Calculated properties

## hydrogen-terminated silicon (110) with one Si-H bond per top-layer atom, etch step F2(g) → F (on a further Si and its neighbour Si) + F (on the site's own Si), with the surface's Si-Si parted (the first reaction of F2 near the Si-Si chain bond of (*Si)(*SiH)SiF2; once the site has reacted with 1 HF), A_cell = 1.25 nm²
HSE06-D3(BJ)//r2SCAN+rVV10 results
remark: not checked against measurements
reaction energy (from the separated reactants to the product): -5.94 eV

## monoclinic Ga2O3, O vacancy defect adjacent to Be replacing Ga, charge +1, on the O site with 3 Ga at 1.84 to 1.94 Å and the Ga site with 4 O at 1.84 to 1.87 Å, atom: Ga with 5 O at 1.89 to 2.02 Å, 2.2 Å from the defect
HSE06 ΔSCF on r2SCAN geometries results
remark: such values missed their lab check, which had only other elements
core-level Ga 2p binding-energy shift (relative to the same site in the perfect crystal): 0.90 eV
core-level Ga 2p binding-energy shift (relative to the mean over Ga's sites in the perfect crystal): 0.86 eV

## amorphous In-Ga-O with In:Ga = 1:5, O atom (bonded to 2 In and 2 Ga; 3.34 Å from the defect) at an O vacancy holding one H (charge +1; as H on metal; the missing O was bonded to 3 Ga; nearest metals Ga at 1.7 Å, Ga at 2.1 Å, Ga at 2.2 Å, Ga at 3.4 Å and Ga at 3.6 Å)
LAK on r2SCAN geometries results
remark: such values missed their lab check; a learned potential made the glass; the structure isn't a minimum in HSE06
quadrupole coupling C_Q of ¹⁷O: -2.27 MHz

## the reaction SiH2I2* → SiHI2* + H* on Si-terminated tetragonal WSi2(112) precovered with 12.9 O per nm², 1.24 nm² cell
r2SCAN+rVV10//rev-vdW-DF2 results
remark: the same calculation in rev-vdW-DF2 missed its lab check on clean surfaces' barriers; the surface itself rearranges; may include a further rebuilding of the surface; it binds differently on the clean surface
energy of the transition state less that on the clean surface, both relative to the gas: 0.86 eV

## HfZrO4 [Pc], Ta on Hf's site next to interstitial H, polar orthorhombic phase, Hf and Zr in alternate (001) planes, charge 0, atom: O with 1 Ta at 2.06 Å, 1 Hf at 2.08 Å and 1 Zr at 2.14 Å, 2.1 Å from the defect
PBEsol ΔSCF on r2SCAN geometries results
remark: such values missed their lab check
core-level O 1s binding-energy shift (relative to the same site in the perfect crystal): 0.40 eV
core-level O 1s binding-energy shift (relative to the mean over O's sites in the perfect crystal): 0.17 eV

## a-In–Ga–Zn–O with cation ratio In:Ga:Zn = 1:3:6, O atom (bonded to 2 Ga and 2 Zn at 1.87 to 2.05 Å), sample 7, generated by quenching, no defect introduced
LAK on r2SCAN geometries results
remark: such values missed their lab check; a learned potential made the glass; the sign means little, as η is near 1
quadrupole coupling C_Q of ¹⁷O: 3.37 MHz

## an antiparallel bilayer of MgCl2 midway between AbC AcB and AbC BaC stacking, sites lettered from the bottom, anions in capitals
HSE06-D3(BJ) on r2SCAN+rVV10 geometries results
remark: not checked against measurements; sensitive to the layer spacing, which this method didn't relax
energy relative to AbC AcB stacking: 10.43 meV per unit cell

## aqueous conversion of [SnI(H2O)5]⁺ (pentagonal pyramidal, singlet) to [SnI(H2O)3]⁺ (seesaw, singlet), balanced with H2O(l)
ωB97M-V/SMD//B3LYP-D4 with no outer waters results
remark: not checked against measurements; a structure keeps a stray imaginary mode
standard Gibbs energy change at 25 °C: -18.1 kJ/mol